DFT results

Task: estimate the r2SCAN+D3(BJ) result for CFI3 [Pnma, orthorhombic].
Answer: longest C bond length in the first coordination shell 1.348 Å

Q: What does r2SCAN+D3(BJ) give for C18H4Cl4As4S4 [P-1, triclinic]?
A: The longest C bond length in the first coordination shell is 1.397 Å.

Task: estimate the HSE06+D3 result for C6H2F4O2 [P2_1/c, monoclinic] (under 1 GPa pressure).
Answer: longest C bond length in the first coordination shell 1.385 Å and ΔV/V0 -5.902 %

Task: estimate the HSE06+D3 result for C9H6CrO3 [P2_1/m, monoclinic] (under 1 GPa pressure).
Answer: longest C bond length in the first coordination shell 1.163 Å and ΔV/V0 -6.985 %

Task: estimate the rVV10 result for C40H24S2 [P-1, triclinic] (under 2 GPa pressure).
Answer: longest C bond length in the first coordination shell 1.487 Å and ΔV/V0 -9.530 %

Task: estimate the r2SCAN result for Ge2Sn3C3 [Pm] (-0.75% uniaxial strain along [100]).
Answer: longest C bond length in the first coordination shell 2.248 Å and average transverse strain 0.216 %

Q: What does HSE06+D3 give for C2H6Zn [P2_1/c, monoclinic] (under 1 GPa pressure)?
A: The longest C bond length in the first coordination shell is 1.093 Å and the ΔV/V0 is -9.346 %.

Q: What does r2SCAN+rVV10 give for C2N2Te3 [Pnma, orthorhombic] (under 0.5 GPa pressure)?
A: The longest C bond length in the first coordination shell is 1.164 Å and the ΔV/V0 is -3.353 %.

Q: What does HSE06+D3 give for CTe2 [Pbcn, orthorhombic]?
A: The longest C bond length in the first coordination shell is 1.896 Å.

Task: estimate the r2SCAN+D3(BJ) result for C18H14O2Se2 [P-1, triclinic].
Answer: longest C bond length in the first coordination shell 1.418 Å

Q: What does r2SCAN+D3(BJ) give for C6N4 [P2_1/c, monoclinic] (under biaxial strain of +1.6% in the (010) plane)?
A: The longest C bond length in the first coordination shell is 1.418 Å and the (010) out-of-plane strain is -1.257 %.

Q: What does rVV10 give for C6H9N3S2 [P2_1, monoclinic] (under biaxial strain of +3% in the (001) plane)?
A: The longest C bond length in the first coordination shell is 1.695 Å and the (001) out-of-plane strain is -0.332 %.

Q: What does rVV10 give for C6H6F8O6 [C2/c, monoclinic] (under 4 GPa pressure)?
A: The longest C bond length in the first coordination shell is 1.381 Å and the ΔV/V0 is -14.49 %.

Task: estimate the r2SCAN result for BC2Sc2W2 [P1, triclinic] (under biaxial strain of -1.6% in the (001) plane).
Answer: longest C bond length in the first coordination shell 2.366 Å and (001) out-of-plane strain 0.738 %

Q: What does HSE06+D3 give for chrysene (C18H12) (under 1 GPa pressure)?
A: The longest C bond length in the first coordination shell is 1.441 Å and the ΔV/V0 is -6.699 %.

Q: What does r2SCAN+D3(BJ) give for C5FeO5 [C2/c] (at 4.5 GPa)?
A: The longest C bond length in the first coordination shell is 1.143 Å and the ΔV/V0 is -18.13 %.

Task: estimate the r2SCAN+D3(BJ) result for C2H3N [P2_1/c, monoclinic] (under 1.5 GPa pressure).
Answer: longest C bond length in the first coordination shell 1.154 Å and ΔV/V0 -9.358 %

Task: estimate the r2SCAN+D3(BJ) result for C2H2Cl4 [P2_1/c, monoclinic] (under 2 GPa pressure).
Answer: longest C bond length in the first coordination shell 1.088 Å and ΔV/V0 -12.12 %

Task: estimate the r2SCAN+D3(BJ) result for C4H4GaI3N2 [P-1, triclinic] (under biaxial strain of -3.6% in the (010) plane).
Answer: longest C bond length in the first coordination shell 1.082 Å

Q: What does r2SCAN+D3(BJ) give for C18H12Br4 [P-1]?
A: The longest C bond length in the first coordination shell is 1.442 Å.

Q: What does HSE06+D3 give for C5H8O3S2 [P2_1/c, monoclinic] (under 1 GPa pressure)?
A: The longest C bond length in the first coordination shell is 1.322 Å and the ΔV/V0 is -7.967 %.

Q: What does r2SCAN+D3(BJ) give for C4H8N10O8 [P-1] (at 2 GPa)?
A: The longest C bond length in the first coordination shell is 1.441 Å and the ΔV/V0 is -7.841 %.

Q: What does r2SCAN+rVV10 give for CO2 [Cmce, orthorhombic] (under 1 GPa pressure)?
A: The longest C bond length in the first coordination shell is 1.160 Å.

Q: What does r2SCAN+D3(BJ) give for C28H20N2O2S2 [P2_1/c, monoclinic] (under 1.5 GPa pressure)?
A: The longest C bond length in the first coordination shell is 1.509 Å and the ΔV/V0 is -8.237 %.